{"compound": "Y₃Sc₂AlN₆ (yttrium scandium aluminum nitride)", "space_group": "P3m1", "system": "-2% biaxial strain in the (0001) plane", "method": "GGA-PBE", "volume [Å3/atom]": 12.2}
{"compound": "Ge4 S1 Se3", "space_group": "Pm", "system": "at 2 GPa", "method": "rev-vdW-DF2", "length of lattice vector a [Å]": 4.234, "b-axis length [Å]": 3.825, "length of lattice vector c [Å]": 10.69, "density ρ [g cm⁻³]": 5.365, "mean distance to the closest neighbouring atom [Å]": 2.531, "minimum first-shell coordination distance d_min of Ge [Å]": 2.423}
{"compound": "Pb2 Se1 Te1", "space_group": "P4mm", "system": "-0.5% uniaxial strain along [001]", "method": "GGA-PBEsol", "volume [Å3/atom]": 31.1}
{"compound": "As1 Ga6 P5", "space_group": "Pmm2", "system": "-0.8% biaxial strain in the (100) plane", "method": "MACE-MPA-0 (machine-learned potential)", "volume [Å3/atom]": 21.1}